According to LDA, an Au4InGa2(10-11) slab [R-3m, No. 166] (thickness t = 7.3 Å) has an E_vac − E_F of 4.8 eV.

At the PBEsol level, a DyCd(1 1 0) slab [Pm-3m, No. 221] (thickness t = 7.9 Å) shows an E_vac − E_F of 3.5 eV.

According to HSE06, an Au4Al(0 1 0) slab [Cmmm, No. 65] (thickness t = 4.9 Å) has an E_vac − E_F of 4.7 eV.

At the PBEsol level, the (11-20) surface of BaAgZn2 [R-3m] (6.7 Å film) shows an E_vac − E_F of 3.2 eV.

According to PBEsol, a slab model of the (010) surface of Ta5Ru (thickness ≈ 14 Å, indexed as {110} in the underlying cubic cell, Hf substituted for the outermost Ta) has an E_vac − E_F of 4.6 eV.

At the PBEsol level, a tantalum atom occupying a tungsten lattice site in a sheet of ordered W0.5Mo0.5Te2 (1 out of 6) shows an E_vac − E_F of 4.9 eV.

According to PBEsol, a Pu2Rh2In(1 0 0) slab [P4/mbm, No. 127] (thickness t = 11.1 Å) has an E_vac − E_F of 3.2 eV.

At the PBEsol level, the (010) surface of Sc3SiSe2 [C2/c] (5.7 Å film) shows an E_vac − E_F of 3.9 eV.

According to WC, a Co2PtNi4(1 0 0) slab [Imm2, No. 44] (thickness t = 3.8 Å) has an E_vac − E_F of 4.4 eV.

At the r2SCAN+SOC level, the (11-20) surface of IrRh2Pt [R-3m] (6.8 Å film) shows an E_vac − E_F of 4.8 eV.

At the PBEsol level, a Hf2Pt3Pd(1 1 0) slab [P4mm, No. 99] (thickness t = 7.2 Å) shows an E_vac − E_F of 4.6 eV.

At the vdW-DF-cx level, the (101) surface of Ti5AlSb2 [I4/mcm] (11.5 Å film) shows an E_vac − E_F of 3.5 eV.

According to r2SCAN+rVV10, a Ni6Zn2Ge(10-10) slab [P-62m, No. 189] (thickness t = 11.7 Å) has an E_vac − E_F of 4.9 eV.

At the HSE06 level, an Ag2Cu2In(10-11) slab [R-3m, No. 166] (thickness t = 7.5 Å) shows an E_vac − E_F of 4.0 eV.

According to PBEsol, a Ti5Cr(1 0 0) slab [Cmmm, No. 65] (thickness t = 8.9 Å) has an E_vac − E_F of 4.2 eV.

At the r2SCAN level, a Ta2NiGe(1 0 0) slab [P21/m, No. 11] (thickness t = 9.6 Å) shows an E_vac − E_F of 3.6 eV.